Simulation summary

Q: What does r2SCAN meta-GGA give for monoclinic La2CuP2O (space group C2/m, No. 12) (300 K)?
A: The cutoff frequency for 50% of the phonon heat transport in 100 nm grains is 70 1/cm and the cutoff frequency for 90% of the phonon heat transport in 100 nm grains is 156 1/cm.